Computed values

LiMgC₁₂ [#191] | DFT (r2SCAN) | lowest q = 0 optical phonon frequency ν_opt (minus sign if imaginary) 95.08 1/cm
CoPdSbAs [#25], biaxially strained by +2.4% in the (001) plane | DFT (r2SCAN) | atomic volume 17.3 Å³/atom
Ag₆BiSbO₈ [#3] | MACE-MPA-0 (machine-learned potential) | heat of formation -0.67 eV/atom
WMo [#65], biaxially strained by +1.5% in the (010) plane | DFT-PBE | lowest q = 0 optical phonon frequency ν_opt (minus sign if imaginary) 126.1 1/cm
AsVSe₄ [#187] | optB88-vdW | density of electronic states g(E) within roughly 0.2 eV on either side of the Fermi level 0.373 states/eV per atom | spin polarization around the Fermi energy -26.37 % | maximum site-projected spin moment 0.941 μ_B
Ga₂TeSe [#164], (0001) biaxial strain, ε_∥ = +3.6%, ε_⊥ = 0 | PBE+D3(BJ) | ⟨d_NN⟩ 2.548 Å | min. Te–1NN distance 2.680 Å | distance from tellurium to the furthest atom in its first coordination sphere 2.681 Å
ZnAl₆SiN₈ [#6], (010) biaxial strain, ε_∥ = +1.5%, ε_⊥ = 0 | PBEsol+D3(BJ) | calculated E_g^dir 3.456 eV
Ge₂NBr, two-dimensional crystal | GLLB-SC | calculated band-gap energy 1.26 eV